Computed values

rhombohedral magnesium beryllium nitride (MgBe₅N₄) (R3m, rhombohedral)
functional: DFT (r2SCAN)
ρ_calc: 2.88 g/cm3
ΔE vs. competing phases: 62 meV atom⁻¹
E_coh: 5.14 eV per atom

orthorhombic cesium titanium fluoride (CsTiF₃) (Cmcm, orthorhombic)
functional: DFT (r2SCAN)
net magnetization: 0.00 μB/atom

rhombohedral iron beryllium boride (Fe₂Be₁₅B₂) (R3̄m, rhombohedral)
functional: DFT (r2SCAN)
net magnetization: 0.00 μB/atom

triclinic SrInO₄N (P1̄, triclinic)
functional: DFT (r2SCAN)
E_f: -1.66 eV per atom

MnRu3 (P63/mmc)
functional: DFT (r2SCAN)
ω_max(Γ) without LO-TO splitting: 237 cm^-1

GdRuO4 (P-1)
functional: a test of r2SCAN's magnetic order (no splitting calculated)
remark: not an altermagnet
average altermagnetic spin splitting (HSE06): 0.000 eV

PdC (Cmcm)
functional: r2SCAN+rVV10
E_f: 0.61 eV per atom

Al2Se3 (Cc)
functional: DFT (r2SCAN)
ρ_calc: 3.81 g/cm3
ΔE vs. competing phases: -44 meV atom⁻¹
E_coh: 3.96 eV per atom
expt.: density = 3.91 g/cm³ (monoclinic); Al2Se3 (phase not stated): cohesive energy = 3.93 eV per atom (heats of formation)

monoclinic Ti₂NbAl₂ intermetallic (C2/m, monoclinic)
functional: DFT (r2SCAN)
atomic volume: 16.5 Å³/atom

ThCr2Si2-type SrCo2P2 (I4/mmm)
functional: DFT (r2SCAN)
remark: the magnetic order is undecided
largest atom-resolved magnetic moment: 0.57 μB
magnetization: 0.16 T
unsigned degree of spin polarisation at EF: 29 %
energy gain of the FM state over the most stable alternative spin configuration: 3 meV per magnetic atom

tetragonal CuAgSrSiSe₄ (I4̄, tetragonal)
functional: r2SCAN+rVV10
atomic volume: 23.4 Å³/atom

CaSO4 (P213)
functional: DFT (r2SCAN)
calculated direct band gap: 6.31 eV

monoclinic gallium vanadium oxide (GaV₂O₄) (P2/c, monoclinic)
functional: r2SCAN+U+rVV10
atomic volume: 10.6 Å³/atom

monoclinic nickel zirconium oxide (NiZr₂O₅) (P2₁/c, monoclinic)
functional: r2SCAN+U
ρ_calc: 5.59 g/cm3
ΔE vs. competing phases: 61 meV atom⁻¹

GaRhF6 (P-421m)
functional: DFT (r2SCAN)
calculated band gap Eg: 1.54 eV

cubic trimanganese silicide (Pm3̄n, cubic)
functional: DFT (r2SCAN)
calculated band gap Eg: 0.00 eV
expt.: Mn3Si (Fm-3m): band gap = 0 eV (metallic, no gap)